Computed values

- LaMgGaGe$_{2}$ (P3m1): r2SCAN D(E$_{F}$) 0.032 per eV per atom
- ordered Ba$_{0.8125}$Sr$_{0.1875}$ (Amm2): r2SCAN D(E$_{F}$) 0.40 per eV per atom
- Fe$_{3}$Ir$_{8}$ (C2/m): r2SCAN D(E$_{F}$) 0.68 per eV per atom
- Sc$_{4}$ZnGa (P2$_{1}$/m): r2SCAN D(E$_{F}$) 0.78 per eV per atom
- CeEuB$_{8}$ (Cmmm): r2SCAN D(E$_{F}$) 0.31 per eV per atom
- Ba$_{8}$In$_{2}$P (C2/m): r2SCAN D(E$_{F}$) 0.31 per eV per atom
- RbIn4 (I4/mmm): r2SCAN D(E$_{F}$) 0.28 per eV per atom
- Cu5Sn4 (P21/c): r2SCAN D(E$_{F}$) 0.32 per eV per atom
- Mg3PtAg2 (P4/mmm): r2SCAN D(E$_{F}$) 0.30 per eV per atom
- FeCo$_{3}$ (P2/m): r2SCAN D(E$_{F}$) 0.75 per eV per atom
- Ni6GaSb (P4/mmm): r2SCAN D(E$_{F}$) 0.61 per eV per atom
- Ba$_{12}$SrPd$_{7}$ (R$\bar{3}$): r2SCAN D(E$_{F}$) 0.40 per eV per atom
- Ca$_{3}$La$_{3}$Pd$_{4}$ (Amm2): r2SCAN D(E$_{F}$) 0.73 per eV per atom
- KReCl$_{6}$ (F$\bar{4}$3m): r2SCAN+rVV10 D(E$_{F}$) 0.60 per eV per atom
- Ni4AlGe3 (Cm): r2SCAN D(E$_{F}$) 0.46 per eV per atom
- Ba$_{2}$CaAu$_{4}$Ge$_{3}$ (P$\bar{4}$m2): r2SCAN D(E$_{F}$) 0.42 per eV per atom